DFT results

RPBE run on bcc-Mo Σ11[1-10](113) STGB with Ni impurities, 1.01 solute atoms/nm² (remark: the same calculation in r2SCAN missed its lab check) finished: segregation energy at the most favorable segregation site, referenced to the lowest-energy bulk Mo site (negative means segregation is favorable) = -1.29 eV